Calculated properties

formula	case	theory	remark	result
amorphous InGaZnO_x (In/Ga/Zn molar ratio 4/2/3)	O atom (bonded to 2 In and 1 Zn; 2.99 Å from the defect) at an O vacancy with one H 3.4 Å away (charge -1; as H on metal; the missing O was bonded to 1 In, 1 Ga and 2 Zn; the metals nearest to the vacant site are In at 1.4 Å, In at 2.1 Å, In at 2.1 Å, Zn at 3.0 Å and Ga at 3.4 Å)	r²SCAN	not checked against measurements; a learned potential made the glass; metals trap two of the electrons, and in HSE06 such forms are almost never as stable as charge +1; without the cell's charged background, about 0.2 eV higher per unit of positive charge; with the core hole its sign may differ	initial-state O 1s binding-energy shift (relative to its element's mean in the defect-free film) -0.33 eV; initial-state O 1s binding-energy shift (relative to the same atom without the defect) -0.04 eV
amorphous indium gallium oxide with an atomic In:Ga ratio of 1:2	O atom (bonded to 3 Ga; 3.17 Å from the defect) at an O vacancy (charge +2; the missing O was bonded to 3 Ga; nearest metals Ga at 1.9 Å, Ga at 2.2 Å, Ga at 2.6 Å, In at 2.8 Å and Ga at 3.1 Å)	r²SCAN	not checked against measurements; a learned potential made the glass; includes a lasting rearrangement of the glass; without the cell's charged background, about 0.2 eV higher per unit of positive charge; with the core hole its sign may differ	initial-state O 1s binding-energy shift (relative to its element's mean in the defect-free film) 0.10 eV; initial-state O 1s binding-energy shift (relative to the same atom without the defect) -0.15 eV
amorphous indium gallium oxide with an atomic In:Ga ratio of 2:1	O atom (bonded to 3 In and 1 Ga; 3.31 Å from the defect) at interstitial H (charge -1; as a hydroxyl; nearest metals In at 2.8 Å, In at 2.9 Å, Ga at 2.9 Å, In at 3.0 Å and In at 3.1 Å)	r²SCAN	not checked against measurements; a learned potential made the glass; metals trap two of the electrons, and in HSE06 such forms are almost never as stable as charge +1; includes a lasting rearrangement of the glass; without the cell's charged background, about 0.2 eV higher per unit of positive charge; with the core hole its sign may differ	initial-state O 1s binding-energy shift (relative to its element's mean in the defect-free film) 0.33 eV; initial-state O 1s binding-energy shift (relative to the same atom without the defect) -0.26 eV
amorphous gallium zinc oxide with an atomic Ga:Zn ratio of 2:1	O atom (neighbours Ga at 1.87 Å (which has 4 O), Ga at 1.88 Å (5 O), Zn at 1.96 Å (3 O)), defect-free, quenched sample 4	r²SCAN	not checked against measurements; a learned potential made the glass	initial-state O 1s binding-energy shift (relative to its element's mean in the defect-free film) 0.22 eV